Crystal & System & Functional & Remark & Initial-state O 1s binding-energy shift (relative to its element's mean in the defect-free film) [eV] & Initial-state O 1s binding-energy shift (relative to the same atom without the defect) [eV] \\
\hline
a-In-Ga-O (cation ratio In:Ga = 1:2) & O atom (bonded to 1 In and 3 Ga; 3.07 Å from the defect) at an O vacancy (charge 0; the missing O was bonded to 3 Ga; nearest metals Ga at 1.5 Å, Ga at 1.5 Å, Ga at 2.4 Å, Ga at 3.0 Å and Ga at 3.0 Å) & r²SCAN & not checked against measurements; a learned potential made the glass; with the core hole its sign may differ & 0.64 & -0.09 \\
a-In-Ga-O (cation ratio In:Ga = 1:5) & O atom (bonded to 1 In and 2 Ga; 2.74 Å from the defect) at interstitial H (charge +1; as a hydroxyl; nearest metals Ga at 2.2 Å, Ga at 2.5 Å, In at 2.6 Å, Ga at 2.8 Å and Ga at 3.0 Å) & r²SCAN & not checked against measurements; a learned potential made the glass; without the cell's charged background, about 0.2 eV higher per unit of positive charge; with the core hole its sign may differ & -0.31 & -0.04 \\
amorphous In-Zn oxide (In:Zn = 5:1) & O atom (of a hydroxyl; neighbours In at 2.10 Å (which has 5 O), In at 2.23 Å (5 O), In at 2.36 Å (6 O); H at 1.018 Å; 1.02 Å from the defect) at an O vacancy holding two H (charge +2; as one H on metal and a hydroxyl; the missing O was bonded to 2 In and 1 Zn; nearest metals Zn at 1.9 Å, In at 2.3 Å, In at 2.5 Å, Zn at 2.7 Å and In at 3.4 Å) & r²SCAN & not checked against measurements; a learned potential made the glass; without the cell's charged background, about 0.2 eV higher per unit of positive charge; with the core hole its sign may differ & 0.65 & 0.91 \\
amorphous oxide with a metal composition of In:Ga:Zn = 1:4:1 & O atom (bonded to 1 In, 2 Ga and 1 Zn; to 1 In, 1 Ga and 1 Zn without the defect; 2.48 Å from the defect) at an O vacancy holding one H (charge -1; as H on metal; the missing O was bonded to 1 In, 1 Ga and 1 Zn; nearest metals Ga at 1.5 Å, In at 1.8 Å, Zn at 2.3 Å, In at 3.4 Å and Ga at 3.6 Å) & r²SCAN & not checked against measurements; a learned potential made the glass; metals trap two of the electrons, and in HSE06 such forms are almost never as stable as charge +1; without the cell's charged background, about 0.2 eV higher per unit of positive charge; with the core hole its sign may differ & -0.35 & -0.05 \\
amorphous In-Zn oxide (In:Zn = 2:1) & O atom (bonded to 3 In; 2.09 Å from the defect) at interstitial H (charge -1; as a hydroxyl; nearest metals In at 2.4 Å, In at 2.7 Å, In at 2.7 Å, In at 3.3 Å and In at 3.4 Å) & r²SCAN & not checked against measurements; a learned potential made the glass; it may ionize in a larger cell; metals trap two of the electrons, and in HSE06 such forms are almost never as stable as charge +1; without the cell's charged background, about 0.2 eV higher per unit of positive charge; with the core hole its sign may differ & -0.36 & 0.28 \\
a-Ga-Zn-O (cation ratio Ga:Zn = 2:1) & O atom (bonded to 2 Ga and 1 Zn; 3.94 Å from the defect) at interstitial H (charge -1; as H on metal; nearest metals Ga at 1.6 Å, Ga at 3.3 Å, Ga at 3.4 Å, Ga at 3.5 Å and Ga at 3.5 Å) & r²SCAN & not checked against measurements; a learned potential made the glass; usually not the lowest form at this charge; without the cell's charged background, about 0.2 eV higher per unit of positive charge; with the core hole its sign may differ & -0.21 & 0.05 \\
amorphous oxide with a metal composition of In:Ga:Zn = 2:3:1 & O atom (bonded to 3 In and 1 Zn; 3.53 Å from the defect) at interstitial H (charge -1; as a hydroxyl; nearest metals Zn at 2.3 Å, Zn at 2.4 Å, Ga at 2.5 Å, Ga at 2.6 Å and Zn at 2.7 Å) & r²SCAN & not checked against measurements; a learned potential made the glass; metals trap two of the electrons, and in HSE06 such forms are almost never as stable as charge +1; without the cell's charged background, about 0.2 eV higher per unit of positive charge; with the core hole its sign may differ & -0.07 & 0.28 \\
amorphous oxide with a metal composition of In:Ga:Zn = 3:1:2 & O atom (bonded to 1 In and 2 Zn; 2.51 Å from the defect) at interstitial H (charge -1; as H on metal; nearest metals Ga at 1.7 Å, In at 1.9 Å, In at 2.3 Å, Zn at 3.2 Å and Ga at 3.5 Å) & r²SCAN & not checked against measurements; a learned potential made the glass; usually not the lowest form at this charge; without the cell's charged background, about 0.2 eV higher per unit of positive charge; with the core hole its sign may differ & -0.46 & -0.32 \\
a-In-Ga-O (cation ratio In:Ga = 3:1) & O atom (bonded to 4 In; 3.50 Å from the defect) at an O vacancy (charge 0; the missing O was bonded to 4 In; nearest metals In at 1.7 Å, In at 2.3 Å, In at 2.6 Å, In at 2.7 Å and Ga at 2.9 Å) & r²SCAN & not checked against measurements; a learned potential made the glass; it may ionize in a larger cell; with the core hole its sign may differ & 0.02 & -0.06 \\
amorphous oxide with a metal composition of In:Ga:Zn = 3:2:1 & O atom (bonded to 1 In and 2 Ga; 2.62 Å from the defect) at an O vacancy with one H 2.9 Å away (charge -1; as H on metal; the missing O was bonded to 1 In, 1 Ga and 2 Zn; the metals nearest to the vacant site are Ga at 1.7 Å, In at 1.9 Å, Zn at 2.2 Å, Zn at 2.3 Å and In at 3.6 Å) & r²SCAN & not checked against measurements; a learned potential made the glass; it may ionize in a larger cell; metals trap two of the electrons, and in HSE06 such forms are almost never as stable as charge +1; without the cell's charged background, about 0.2 eV higher per unit of positive charge; with the core hole its sign may differ & 0.23 & 0.17 \\
a-In-Zn-O (cation ratio In:Zn = 1:2) & O atom (bonded to 1 In and 3 Zn; 2.90 Å from the defect) at an O vacancy holding one H (charge -1; as H on metal; the missing O was bonded to 3 In and 2 Zn; nearest metals In at 1.8 Å, Zn at 2.1 Å, In at 2.3 Å, In at 2.8 Å and Zn at 2.9 Å) & r²SCAN & not checked against measurements; a learned potential made the glass; it may ionize in a larger cell; metals trap two of the electrons, and in HSE06 such forms are almost never as stable as charge +1; without the cell's charged background, about 0.2 eV higher per unit of positive charge; with the core hole its sign may differ & 0.39 & 0.32 \\
a-In-Ga-O (cation ratio In:Ga = 1:1) & O atom (bonded to 1 In and 2 Ga; 3.64 Å from the defect) at an O vacancy (charge +2; the missing O was bonded to 3 In and 1 Ga; nearest metals In at 2.0 Å, In at 2.1 Å, Ga at 2.3 Å, In at 2.5 Å and Ga at 3.3 Å) & r²SCAN & not checked against measurements; a learned potential made the glass; without the cell's charged background, about 0.2 eV higher per unit of positive charge; with the core hole its sign may differ & 0.01 & 0.04 \\
a-Ga-Zn-O (cation ratio Ga:Zn = 5:1) & O atom (bonded to 2 Ga and 1 Zn; 2.80 Å from the defect) at an O vacancy holding one H (charge +1; as H on metal; the missing O was bonded to 3 Ga; nearest metals Ga at 1.7 Å, Ga at 1.8 Å, Ga at 2.6 Å, Ga at 3.3 Å and Ga at 3.4 Å) & r²SCAN & not checked against measurements; a learned potential made the glass; includes a lasting rearrangement of the glass; without the cell's charged background, about 0.2 eV higher per unit of positive charge; with the core hole its sign may differ & 0.44 & 0.24 \\
a-In-Ga-O (cation ratio In:Ga = 2:1) & O atom (bonded to 2 In and 2 Ga; to 3 In and 2 Ga without the defect; 3.27 Å from the defect) at an O vacancy holding two H (charge +2; as one H on metal and a hydroxyl; the missing O was bonded to 2 In and 2 Ga; nearest metals Ga at 1.8 Å, Ga at 1.9 Å, In at 2.7 Å, In at 3.2 Å and Ga at 3.5 Å) & r²SCAN & not checked against measurements; a learned potential made the glass; includes a lasting rearrangement of the glass; without the cell's charged background, about 0.2 eV higher per unit of positive charge; with the core hole its sign may differ & 0.32 & 0.20 \\